First-principles data

Calculations on trigonal IrCuAl3 (P3m1) (with the lattice vectors of NiCuAl3) with LAK yield a density of states within about 0.2 eV of the Fermi level of 0.178 states/eV per atom.

Calculations on rhombohedral LiBiH6 (R-3) with r²SCAN (remark: doubtful) yield a density of states within about 0.2 eV of the Fermi level of 0.048 states/eV per atom.

With LDA, we obtain for Co4B3 (C2/c) (remark: doubtful: it includes the strain energy of another functional's geometry) a formation energy of -0.36 eV per atom.

With GGA-PBE, we obtain for t-ZrO2 (+1.5% biaxial (110) strain at constant perpendicular cell length) an energy relative to the unstrained cell of 5.447 meV/atom and a mean in-plane stress, positive in tension of 5.325 GPa.